When NbZr2O6 (P-3m1) (ε_biax = +3% in the (0001) plane) is calculated with LDA, the mean density of states in a window of roughly ±0.2 eV centred on EF is 0.651 states/eV per atom.
When NiAs-type BiNi is calculated with PBE, the mean density of states in a window of roughly ±0.2 eV centred on EF is 0.675 states/eV per atom and the average Fermi velocity is 5.947 10⁵ m/s.
We ran PBE+D3(BJ) on TaWSe4 (P-6m2) (-1.5% uniaxial strain along [11-20]) and found that its mean density of states in a window of roughly ±0.2 eV centred on EF is 0.416 states/eV per atom, its E(ε) − E(0) is 2.556 meV/atom and its uniaxial stress σ (positive in tension) is -2.570 GPa.
Experimentally, Cu (Fm-3m) has a shear modulus of 46 GPa (298 K, annealed), a Young's modulus of 120 GPa (fcc), a C11 of 169 GPa (cubic, 298 K) and a C12 of 121.4 GPa (fcc). We ran LDA on Cu (Fm-3m) and found that its mean density of states in a window of roughly ±0.2 eV centred on EF is 0.288 states/eV per atom, its average Fermi velocity is 11.11 10⁵ m/s, its Hill shear modulus is 65.54 GPa, its E_Hill is 176.7 GPa, its elastic stiffness constant C11 is 238.9 GPa and its elastic stiffness constant C12 is 171.6 GPa.